First-principles data

ordered Sc0.5In0.5N (R-3m, no. 166) by PBEsol → mean long-wavelength refractive index 3.015, birefringence (ne − no) -0.087